compound	space group	functional	result
V2InO6	P-1	r2SCAN+U	mean atoms-in-molecules (AIM) charge on In 2.05 e; mean atoms-in-molecules (AIM) charge on V 2.30 e; mean atoms-in-molecules (AIM) charge on O -1.11 e
Rh2FeSn	I4/mmm	r2SCAN	mean atoms-in-molecules (AIM) charge on Rh -0.68 e; mean atoms-in-molecules (AIM) charge on Fe 0.69 e; mean atoms-in-molecules (AIM) charge on Sn 0.66 e
NpSr2Na2O6	C2/m	r2SCAN+U	mean atoms-in-molecules (AIM) charge on Na 0.88 e; mean atoms-in-molecules (AIM) charge on Sr 1.59 e; mean atoms-in-molecules (AIM) charge on Np 2.72 e; mean atoms-in-molecules (AIM) charge on O -1.28 e
Y6As5Te	C2/m	r2SCAN+rVV10	mean atoms-in-molecules (AIM) charge on Y 1.80 e; mean atoms-in-molecules (AIM) charge on As -1.88 e; mean atoms-in-molecules (AIM) charge on Te -1.41 e